Calculated properties

compound & space group & system & theory & remark & substitution energy [eV] \\
\hline
AuCu3-type LaSn$_{3}$ & - & lanthanum-site cerium, 1 out of 8 & r2SCAN & - & 0.2 \\
cobalt nickel silicide Co$_{3}$NiSi$_{8}$ & Fmmm, No. 69 & cobalt-site iron (site 2 of 2), 1 out of 6 & RPBE & doubtful: it includes the strain energy of another functional's geometry & 0.6 \\
Al$_{3}$BN$_{4}$ & Cmc2$_{1}$, No. 36 & boron-site silicon, 1 out of 8 & PBE & - & 0.9 \\
SnGe4SiN8 & C2/m & Sb substituting for Ge (4-fold site), 1 in 8 & PBE & doubtful: it includes the strain energy of another functional's geometry & 2.5 \\
ordered Sn$_{0.5}$Ge$_{0.5}$O$_{2}$ & Pmn2$_{1}$, No. 31 & germanium-site bismuth, 1 out of 4 & LDA & doubtful: it includes the strain energy of another functional's geometry & 2.9 \\
BAlP$_{2}$ & P$\bar{4}$m2, No. 115 & aluminum-site mercury, 1 out of 8 & PET-OMat-S+D3(BJ) (machine-learned potential) & - & 1.9 \\
Nb$_{3}$AlCN$_{3}$ & Pmm2, No. 25 & carbon-site phosphorus, 1 out of 4 & PBE & - & 1.5 \\
iron nickel boride FeNiB$_{2}$ & Amm2, No. 38 & nickel-site cobalt, 1 out of 6 & PBEsol & doubtful: it includes the strain energy of another functional's geometry & -0.3 \\
TaWS3Se & P3m1 & As substituting for Se, 1 in 4 & SevenNet-0 (machine-learned potential) & doubtful: it includes the strain energy of another functional's geometry & 0.8 \\
mercury barium copper oxide HgBa$_{2}$CuO$_{4}$ & P4/mmm, No. 123 & mercury-site bismuth, 1 out of 4 & MACE-MPA-0 (machine-learned potential) & - & 0.1 \\
ordered LiCuSe$_{0.5}$Te$_{0.5}$ & P4mm, No. 99 & tellurium-site bismuth, 1 out of 4 & PBEsol & - & 1.2 \\
InGa2N3 & P3m1 & Mn substituting for Ga (site 1 of 4), 1 in 12 & SevenNet-l3i5 (machine-learned potential) & - & 1.2 \\
hafnium tin sulfide HfSnS$_{4}$ & P3m1, No. 156 & sulfur-site phosphorus (site 3 of 4), 1 out of 16 & LDA & doubtful: it includes the strain energy of another functional's geometry & 2.8 \\
SnGe$_{2}$SeTe$_{2}$ & P3m1, No. 156 & selenium-site sulfur, 1 out of 4 & LAK & doubtful: it includes the strain energy of another functional's geometry & -0.1 \\
cerium lanthanum tantalum sulfide CeLaTa$_{2}$S$_{2}$ & P4mm, No. 99 & cerium-site scandium, 1 out of 4 & PBE & - & 0.3 \\
ordered BaTi$_{0.5}$Zr$_{0.5}$O$_{3}$ & Fm$\bar{3}$m, No. 225 & zirconium-site antimony, 1 out of 4 & PBEsol & doubtful & 6.9 \\